Calculated properties

Within rev-vdW-DF2//r2SCAN+rVV10, the etch step (*Si)2(*SiH)SiH + F2(g) → (*Si)2SiHF + *SiHF (F2 breaking the Si-Si dimer bond; biaxially strained by -2%) on H-terminated Si(100)-(2×1) (one H per dimer atom) (1.14 nm² slab model) (remark: not checked against measurements; the molecule's second half may instead land elsewhere or escape) is found to have an E(product) − E(separated reactants) of -7.41 eV.
Within r2SCAN+rVV10//rev-vdW-DF2, the decomposition of surface-bound CH2N(CH2)CH2 to surface-bound CH2N(CH)CH2 and hydrogen adatom on Pt(111) (remark: not checked against measurements) is found to have a ΔE of reaction with adsorbates at infinite separation of 0.79 eV.
Within optB88-vdW//rev-vdW-DF2, the reaction SiBr3CH3* → SiBr3* + CH3* on Mo/Si-terminated tetragonal MoSi2(110) (remark: not checked against measurements) is found to have a ΔE of reaction with adsorbates at infinite separation of 0.54 eV.
Within rev-vdW-DF2//r2SCAN+rVV10, the etch step (*Cl)2(*O)2(*OH)Zn → the surface without it + ZnCl2(g) (ZnCl2 leaving; once the site has reacted with 2 HCl) on pristine wurtzite ZnO(10-10) (1.34 nm² slab model) (remark: not checked against measurements) is found to have a reaction energy to separated products of 2.77 eV.
Within optB88-vdW//rev-vdW-DF2, CH3CH2I* dissociating to CH3CHI* + H* on Ru(0001) at 1.9 chd/nm² (1.59 nm² cell, chd: 1,3-cyclohexadiene) (remark: not checked against measurements; an adsorbed state may be short-lived) is found to have a ΔE of reaction with adsorbates at infinite separation of 1.59 eV.
Within optB88-vdW//rev-vdW-DF2, the reaction AlH(CH3)2* → AlH(CH3)* + CH3* on Al-terminated θ-CuAl2(001) precovered with 2.2 Me-amd per nm² (1.83 nm² cell, Me-amd: N,N'-dimethylacetamidinate) (remark: this method puts whole depositions too far uphill; the layer has a lower arrangement that the search missed) is found to have a ΔE of reaction with adsorbates at infinite separation of 0.09 eV.
Within RPBE//rev-vdW-DF2, the reaction Rh(cyclo[C(CH2)CHCHCHCH])* → Rh* + cyclo[C(CH2)CHCHCHCH]* on Rh(100) (remark: this method puts whole depositions too far uphill; an adsorbate's ring lies on the surface, and has nearly left its metal) is found to have a ΔE of reaction with adsorbates at infinite separation of -0.09 eV.
Al(CH3)F2* → Al(CH3)F* + F* on Al/Ru-terminated RuAl(110) was studied in rev-vdW-DF2 (remark: this method puts whole depositions too far uphill), where its ΔE of reaction with adsorbates at infinite separation equals 0.57 eV.
Within HSE06-D3(BJ)//r2SCAN+rVV10, the reaction Ti(NMe2)4 → Ti(NMe2)3* + NMe2* (dissociative adsorption) on bare β-Si3N4(0001) (lateral cell size 1.50 nm²) (remark: not checked against measurements; other bonds change too) is found to have an energy of reaction from isolated reactants to product of -7.37 eV.
Within rev-vdW-DF2, the reaction SiF4* → SiF3* + F* on Si-terminated IrSi(011) (axes b < a < c) precovered with 15.3 Si per nm² (1.57 nm² cell) (remark: not checked against measurements; the surface itself rearranges; the layer is metastable) is found to have a ΔE of reaction with adsorbates at infinite separation of -1.27 eV.
CH3CH2CH3* → CH3CH2CH2* + H* on Co/Si-terminated CoSi2(110) was studied in r2SCAN+rVV10//rev-vdW-DF2 (remark: not checked against measurements), where its ΔE of reaction with adsorbates at infinite separation equals -0.08 eV.
The etch step (*Si)2(*SiCl)GeCl + H(g) → (*Si)(*SiCl)GeHCl + *Si• (H• breaking the Ge-Si back bond, from the Ge side) on Si0.5Ge0.5(100)(2×1) with two Cl per dimer (one on each atom) (pre-reaction Ge–Cl 2.16 Å, Ge–Si 2.40/2.41/2.46 Å at the reacting Ge, 2.41 Å bond cleaved, 1.22 nm² in-plane cell) was studied in rev-vdW-DF2//r2SCAN+rVV10 (remark: not checked against measurements; one random arrangement of the alloy; the product isn't quite the equation's), where its reaction energy from separated reactants to product at the most favorable site found equals -1.01 eV.
Within r2SCAN+rVV10, the reaction Ti-O + H2 → Ti-H + H-O of one molecule with one Ti-O bond in SrTiO3 (amorphous) (at one 1.8 Å bond picked as typical, with the attacked Ti bonded to 4 O, and the leaving O to 1 Ti and 4 Sr at angles of 83°, 86°, 106° and 120° to the bond) (remark: this method missed its lab check on reaction energies; a learned potential made the glass; other bonds change too; the search is unsure in glasses with a metal; reducing the cations instead may be far more favourable; the attacked bond doesn't fully break) is found to have an E(product) − E(empty glass) − E(free molecule) of 1.37 eV.
the reaction AlH2(EtCp)* → AlH(EtCp)* + H* on Al-terminated Ni2Al3(10-11) was studied in optB88-vdW//rev-vdW-DF2 (remark: this method puts whole depositions too far uphill; an adsorbate's ring lies on the surface, and has nearly left its metal), where its ΔE of reaction with adsorbates at infinite separation equals 0.02 eV.
Within PBE0-D3(BJ) on r2SCAN+rVV10 geometries, the reaction Si-O + NH3 → Si-NH2 + H-O of one molecule with one Si-O bond in La2Si2O7 (amorphous) (single typical site, bond length 1.61 Å, target Si coordination: 4 O, leaving O coordination: 1 Si and 2 La, angles to the bond at O: 95°, 139°) (remark: the same calculation in r2SCAN+rVV10 missed its lab check on reaction energies; a learned potential made the glass; other bonds change too; the search is unsure in glasses with a metal; the attacked bond doesn't fully break) is found to have an E(product) − E(empty glass) − E(free molecule) of 0.79 eV.
TaBr* → Ta* + Br* on TaSi2(10-12), Si termination, Cl precoverage 3.9 nm⁻² (lateral cell area: 1.53 nm²) was studied in optB88-vdW//rev-vdW-DF2 (remark: this method puts whole depositions too far uphill; the layer rearranges into a higher form than its reference, and a lower one may exist; an adsorbed state may be short-lived), where its ΔE of reaction with adsorbates at infinite separation equals 1.31 eV.
The etch step *ZrF3 + HF(g) → *ZrF3-F + H (on 1 F) (HF splitting its H-F bond; once the site has reacted with 3 HF) on bare (001) surface of monoclinic ZrO2 (1.07 nm² slab model) was studied in HSE06-D3(BJ)//r2SCAN+rVV10 (remark: not checked against measurements; other bonds change too; the product isn't quite the equation's; the surface is metastable, as it has a lower form), where its E(product) − E(separated reactants) equals -0.37 eV.
The etch step *YF3 + *O + HF(g) + H2O(g) → *YF3-F + *O-H + H2O(g) (HF splitting its H-F bond over YF3 and O, with H2O as the proton's relay) on fluorinated bixbyite Y2O3(111), with 9.3 F per nm² (1.94 nm² cell) was studied in HSE06-D3(BJ)//r2SCAN+rVV10 (remark: not checked against measurements; an adsorbed atom ends beneath the surface; the surface has many forms, and lower ones may exist), where its net energy change from separated reactants to separated products at the best site located equals -0.62 eV.
the reaction CHCC* → CH* + C2* on Al-terminated D023-ZrAl3(110) was studied in optB88-vdW//rev-vdW-DF2 (remark: not checked against measurements), where its ΔE of reaction with adsorbates at infinite separation equals 0.46 eV.
the reaction Al(CH3)2ClI* + Cu* → Al(CH3)ClI* + Cu(CH3)* on Al/Cu-terminated η2-CuAl(001) (axes b < c < a) was studied in optB88-vdW//rev-vdW-DF2 (remark: this method puts whole depositions too far uphill), where its ΔE of reaction with adsorbates at infinite separation equals -0.51 eV.
The reaction Si-O + NH3 → Si-NH2 + H-O of one molecule with one Si-O bond in Hf2Si2O5N2 (amorphous) (one representative 1.59 Å Si–O bond in a 129° Si–O–Hf linkage, with 4 O ligands on the attacked Si and 1 Si and 1 Hf on the leaving O) was studied in r2SCAN on r2SCAN+rVV10 geometries (remark: the same calculation in r2SCAN+rVV10 missed its lab check on reaction energies; a learned potential made the glass; other bonds change too; the search is unsure in glasses with a metal), where its E(product) − E(empty glass) − E(free molecule) equals 0.98 eV.
Within rev-vdW-DF2//r2SCAN+rVV10, the etch step (*Ge)(*GeH)2GeF + F(g) → (*GeH)2GeF2 + *Ge• (F• breaking the Ge-Ge back bond) on Ge(110), with one H on each top Ge atom (1.36 nm² cell) (remark: not checked against measurements) is found to have an E(product) − E(separated reactants) of -3.29 eV.
Within rev-vdW-DF2, CH3Br* dissociation to CH3* and Br* on C54-phase TiSi2(131) with mixed Si/Ti termination (indexed with a < b < c) (remark: not checked against measurements) is found to have a ΔE of reaction with adsorbates at infinite separation of -1.73 eV.
Within r2SCAN+rVV10//rev-vdW-DF2, the Br-loss step SiBr2I* → SiBrI* + Br* on the ScSi(010) slab (Sc/Si-terminated, bulk cell edges c < a < b) (remark: not checked against measurements) is found to have a ΔE of reaction with adsorbates at infinite separation of -1.14 eV.
Within r2SCAN+rVV10//rev-vdW-DF2, the reaction NiO(tmeda)* → Ni(tmeda)* + O* on Ni(111) (tmeda: tetramethylethylenediamine) (remark: this method puts whole depositions too far uphill) is found to have a ΔE of reaction with adsorbates at infinite separation of 0.10 eV.
The ligand transfer F* + Al(CH3)3 → CH3* + AlF(CH3)2, which hands CH3 to a top Al atom (originally bonded to 2 O and 2 F; already with 2 CH3 in place of as many F) on fluorinated α-Al2O3(0001), with 10.2 F per nm² (1.37 nm² cell) was studied in rev-vdW-DF2//r2SCAN+rVV10 (remark: not checked against measurements; a state may be metastable; the starting surface has a lower form), where its energy of reaction from isolated reactants to desorbed products, with the surface in its most stable structure found equals 1.07 eV.
Within rev-vdW-DF2, the reaction SiHF3* → SiF3* + H* on Si-terminated HfSi(210) (axes b < c < a) (remark: not checked against measurements) is found to have a ΔE of reaction with adsorbates at infinite separation of -0.05 eV.
the reaction Ir(MeCp)(cod)* → Ir(cyclo[CH2CH2CHCHCH2CHCHCH])(MeCp)* + H* on Ir(100) (cod: 1,5-cyclooctadiene) was studied in rev-vdW-DF2 (remark: this method puts whole depositions too far uphill; an adsorbate's ring lies on the surface, and has nearly left its metal; close to its periodic image, so may depend on the cell's size), where its ΔE of reaction with adsorbates at infinite separation equals -3.39 eV.
The reaction P-O + HBr → P-Br + H-O of one molecule with one P-O bond in BPSG (Si28B6P4O75 model, Si:B:P = 14:3:2) (at a representative 1.58 Å P–O bond, with the attacked P coordinated by 4 O, and the leaving O by 1 B and 1 P at 140° to that bond) was studied in r2SCAN on r2SCAN+rVV10 geometries (remark: the same calculation in r2SCAN+rVV10 missed its lab check on reaction energies; the glass is a bond-switching model; other bonds change too), where its E(product) − E(empty glass) − E(free molecule) equals 0.87 eV.
Within rev-vdW-DF2//r2SCAN+rVV10, the reaction O-H* + AlBr3 → O-AlBr2* + HBr (first ligand exchange) on hydroxylated HfO2(-111) of the monoclinic phase, with 2.3 terminal and 2.3 bridging OH groups per nm² (lateral cell size 1.31 nm²) (remark: not checked against measurements) is found to have a net energy change from isolated reactants to isolated products at the most favorable site examined of -1.95 eV.
The reaction O-SiH2(NEt2)* + H2O2 → O-SiH2(OOH)* + HNEt2 (co-reactant's ligand exchange; following O-H* + SiH2(NEt2)2 → O-SiH2(NEt2)* + HNEt2; the grafted Si is bonded to one O of the surface) on α-cristobalite SiO2(101) at a hydroxyl coverage of 4.9 nm⁻² (one OH per silanol Si) (lateral cell size 1.63 nm²) was studied in HSE06-D3(BJ)//r2SCAN+rVV10 with a CCSD(T) cluster correction (remark: not checked against measurements; other bonds change too), where its E(separated products) − E(separated reactants) equals -0.28 eV, its reaction energy from isolated reactants to adsorbed products (before desorption) equals -1.04 eV and its desorption energy E_des of the gaseous product equals 0.76 eV.
The reaction SiH3* → SiH2* + H* (further dissociation; following SiH4 → SiH3* + H*; the grafted Si is bonded to one Al of the surface) on Al(111) surface, no adsorbates or surface termination groups (lateral cell area of 1.10 nm²) was studied in rev-vdW-DF2//r2SCAN+rVV10 (remark: not checked against measurements; other bonds change too), where its Δ_rE equals 0.05 eV.